Calculated properties

| formula | symmetry | case | functional | remark | formation energy E_f [eV] |
|---|---|---|---|---|---|
| PbBi3Fe3TiO12 | P1 | neutral Pb-on-Bi antisite (site 2 of 3), 40-atom cell, from the pure elements | DFT-HSE06 | not the ground state | 1.64 |
| In2GaAl3N6 | No. 6 | neutral vacancy on the nitrogen sublattice (site 2 of 6), 24-atom cell, from the pure elements | BEEF-vdW | doubtful: it includes the strain energy of another functional's geometry | 2.89 |
| MgAl4O7 | No. 15 | neutral vacancy on the oxygen sublattice (site 3 of 4), 48-atom cell, from the pure elements | DFT-PBEsol | - | 6.32 |
| Sc2GeO5 | No. 15 | neutral vacancy on the scandium sublattice (site 3 of 3), 48-atom cell, from the pure elements | r2SCAN+rVV10 | - | 15.76 |
| Zr5NbC6 | No. 12 | neutral vacancy on the carbon sublattice (site 2 of 2), 36-atom cell, from the pure elements | r2SCAN+rVV10 | - | 1.32 |
| RhAu2Bi4 | No. 12 | neutral gold-on-rhodium antisite, 28-atom cell, from the pure elements | DFT-PBEsol | - | 0.46 |
| Ti2Pd2InSb | No. 43 | neutral titanium-on-palladium antisite, 24-atom cell, from the pure elements | DFT-r2SCAN | - | 2.89 |
| TiSnPt2Se8 | No. 156 | neutral vacancy on the selenium sublattice (site 1 of 8), 36-atom cell, from the pure elements | DFT-r2SCAN | doubtful: it includes the strain energy of another functional's geometry | 2.02 |
| BaBe2ZnB2O6F2 | No. 147 | neutral boron-on-beryllium antisite, 42-atom cell, from the pure elements | DFT-HSE06 | doubtful: it includes the strain energy of another functional's geometry | 5.02 |
| SnGeSeTe | No. 156 | neutral germanium interstitial, 48-atom cell, from the pure elements | DFT-PBEsol | doubtful: the cells may differ in a second way, such as a distortion that only some of them made, so their differences needn't come from the stated change | 2.16 |
| Mg3Cd3S4Te2 | No. 8 | neutral magnesium interstitial, 36-atom cell, from the pure elements | MS0 | doubtful: it includes the strain energy of another functional's geometry | 0.99 |
| Zn2SnAs3 | No. 9 | neutral vacancy on the zinc sublattice (site 1 of 2), 36-atom cell, from the pure elements | PET-MAD-S 1.6 (machine-learned potential) | - | 0.10 |